Calculated properties

We ran HSE06 (relaxed in HSE06) + transition-state theory with r2SCAN prefactors on an O vacancy in amorphous In-Zn oxide (In:Zn = 1:1) (162-atom sample no. 3) (remark: a learned potential made the glass; not checked against measurements) and found that its E_a(D) of the defect (q = +2, 100–400 °C) is 0.89 eV and its log10 of the Arrhenius prefactor of the diffusivity in cm²/s for charge +2 between 100 and 400 °C is -3.4.
We ran HISS + transition-state theory with r2SCAN prefactors on H_i in a-In-Ga-O (In:Ga = 1:2) (model 5 (180 atoms/cell)) (remark: a learned potential made the glass; the activation energy is too high, to judge by measurements) and found that its E_a(D) of the defect (q = +1, 100–400 °C) is 1.38 eV and its log10 of the Arrhenius prefactor of the diffusivity in cm²/s for charge +1 between 100 and 400 °C is -1.0.
When H_i in a-In-Ga-Zn-O (In:Ga:Zn = 2:1:3) (model 5 (162 atoms/cell)) is calculated with DD-PBE0 + transition-state theory with r2SCAN prefactors (remark: a learned potential made the glass; the activation energy is too high, to judge by measurements), the E_a(D) of the defect (q = +1, 100–400 °C) is 1.51 eV and the log10 of the Arrhenius prefactor of the diffusivity in cm²/s for charge +1 between 100 and 400 °C is -1.0.
We ran HSE06 + transition-state theory with r2SCAN prefactors on hydrogen interstitial in low-density a-InGaZnO4 with a density of 4.75 g cm⁻³ (model 4 (168 atoms/cell)) (remark: a learned potential made the glass; the activation energy is too high, to judge by measurements) and found that its E_a(D) of the defect (q = +1, 100–400 °C) is 1.37 eV and its log10 of the Arrhenius prefactor of the diffusivity in cm²/s for charge +1 between 100 and 400 °C is -1.4.
When interstitial H in amorphous In-Ga-Zn oxide (In:Ga:Zn = 4:1:1) (174-atom sample no. 6) is calculated with HSE06 + transition-state theory with r2SCAN prefactors (remark: a learned potential made the glass; the activation energy is too high, to judge by measurements), the E_a(D) of the defect (q = +1, 100–400 °C) is 1.65 eV and the log10 of the Arrhenius prefactor of the diffusivity in cm²/s for charge +1 between 100 and 400 °C is 0.1.
We ran DD-PBE0 + transition-state theory with r2SCAN prefactors on H_i in a-In-Ga-Zn-O (In:Ga:Zn = 1:4:1) (model 6 (174 atoms/cell)) (remark: a learned potential made the glass; the activation energy is too high, to judge by measurements) and found that its E_a(D) of the defect (q = +1, 100–400 °C) is 1.51 eV and its log10 of the Arrhenius prefactor of the diffusivity in cm²/s for charge +1 between 100 and 400 °C is -0.8.
We ran DD-PBE0 + transition-state theory with r2SCAN prefactors on an O vacancy in amorphous In-Zn oxide (In:Zn = 1:3) (153-atom sample no. 5) (remark: a learned potential made the glass; not checked against measurements) and found that its E_a(D) of the defect (q = +2, 100–400 °C) is 1.17 eV and its log10 of the Arrhenius prefactor of the diffusivity in cm²/s for charge +2 between 100 and 400 °C is -0.4.
When H_i in a-In-Ga-Zn-O (In:Ga:Zn = 2:1:2) (model 6 (161 atoms/cell)) is calculated with HSE06 + transition-state theory with r2SCAN prefactors (remark: a learned potential made the glass; the activation energy is too high, to judge by measurements), the E_a(D) of the defect (q = +1, 100–400 °C) is 1.33 eV and the log10 of the Arrhenius prefactor of the diffusivity in cm²/s for charge +1 between 100 and 400 °C is -1.5.
When interstitial H in amorphous In-Zn oxide (In:Zn = 2:1) (168-atom sample no. 5) is calculated with HISS + transition-state theory with r2SCAN prefactors (remark: a learned potential made the glass; the activation energy is too high, to judge by measurements), the E_a(D) of the defect (q = +1, 100–400 °C) is 1.41 eV and the log10 of the Arrhenius prefactor of the diffusivity in cm²/s for charge +1 between 100 and 400 °C is -1.0.
When O-site vacancy in amorphous quaternary In–Ga–Zn–O, In:Ga:Zn = 1:2:1 (model 2 (171 atoms/cell)) is calculated with HSE06 (relaxed in HSE06) + transition-state theory with r2SCAN prefactors (remark: a learned potential made the glass; not checked against measurements; corrected for the glass's own relaxation), the E_a(D) of the defect (q = +2, 100–400 °C) is 1.18 eV and the log10 of the Arrhenius prefactor of the diffusivity in cm²/s for charge +2 between 100 and 400 °C is -2.7.
We ran HSE06 + transition-state theory with r2SCAN prefactors on H_i in a-In-Ga-Zn-O (In:Ga:Zn = 5:1:3) (model 3 (168 atoms/cell)) (remark: a learned potential made the glass; the activation energy is too high, to judge by measurements) and found that its E_a(D) of the defect (q = +1, 100–400 °C) is 1.22 eV and its log10 of the Arrhenius prefactor of the diffusivity in cm²/s for charge +1 between 100 and 400 °C is -2.0.
When H_i in a-In-Ga-Zn-O (In:Ga:Zn = 10:1:1) (model 7 (177 atoms/cell)) is calculated with r2SCAN + transition-state theory (remark: a learned potential made the glass; the activation energy is too high, to judge by measurements), the E_a(D) of the defect (q = +1, 100–400 °C) is 1.22 eV and the log10 of the Arrhenius prefactor of the diffusivity in cm²/s for charge +1 between 100 and 400 °C is -0.9.